DFT results

r²SCAN+rVV10 with HSE06 band edges run on tetragonal AgLaOS(001) on cubic BaSnO3(100) finished: Ev(film) - Ev(substrate) = 0.855 eV, Ec(film) - Ec(substrate) = 0.664 eV
r²SCAN run on Mg3Se2S in Cmc2_1, no. 36 finished: enthalpy of formation = -1.5 eV per atom
r²SCAN+rVV10 with HSE06 band edges run on cubic CdSe(110) on rhombohedral Cs2O(0001), coincidence cell 2 finished: Ev(film) - Ev(substrate) = -1.39 eV, Ec(film) - Ec(substrate) = -2.27 eV
r²SCAN+rVV10 run on fcc Rh(111)/cubic GaAs(111)A junction, coincidence cell 2 finished: shortest nearest-neighbour distance across the interface = 2.40 Å, interface dipole = 1.11 eV
r²SCAN+rVV10 run on W(110) on ZrSiO4(100) (zircon structure) finished: interfacial separation = 1.98 Å
r²SCAN+rVV10 with HSE06 band edges run on cubic MgTe2(100) covered by β-W(100) (remark: this method failed a lab check: a barrier's change between two metals on one substrate) finished: electron injection barrier = 1.38 eV, hole injection barrier = 0.364 eV
r²SCAN+rVV10 with HSE06 band edges run on Tl(10-10)/1L GeS junction (remark: this method failed a lab check: a barrier's change between two contacts, against spectra) finished: electron injection barrier = 0.719 eV, hole injection barrier = 1.68 eV
r²SCAN+rVV10 run on stack of two TiSeS monolayers (remark: this method failed a lab check: work of separation) finished: separation work = 0.321 J/m2
r²SCAN+rVV10 with HSE06 band edges run on cubic CoCr2O4(111) on hexagonal MoTe2(0001) finished: Ev(film) - Ev(substrate) = -1.16 eV, Ec(film) - Ec(substrate) = 1.48 eV
HSE06 with spin–orbit coupling run on Ga0.625Al0.375Sb/InSb0.0625As0.9375, pseudomorphic on InAs(001) finished: Ec(second layer) - Ec(first layer) = -1.22 eV, Ev(first layer) - Ev(second layer) = 0.369 eV, calculated band gap Eg of the first layer = 1.06 eV, calculated band gap Eg of the second layer = 0.212 eV
r²SCAN+rVV10 run on cubic Ca(110)/perovskite YScO3(001) junction, coincidence cell 2 finished: shortest nearest-neighbour distance across the interface = 2.22 Å, interface dipole = 0.464 eV
r²SCAN+rVV10 run on wurtz-stannite Cu2CdSiS4(110)/hexagonal ZnO(10-10) junction finished: interface separation energy = 0.657 J/m2, shortest nearest-neighbour distance across the interface = 1.85 Å, interface dipole = -0.194 eV